At the r2SCAN+U level, MgNi2F6 (P-31m) shows a formation energy per atom of -2.79 eV/atom.